Simulation summary

Y3PBi2 (P-3m1, trigonal) by PBEsol → ΔEf -1.17 eV/atom
Sr2Al3 (Fdd2, orthorhombic) by PET-OMAD-S (machine-learned potential) → ΔEf -0.19 eV/atom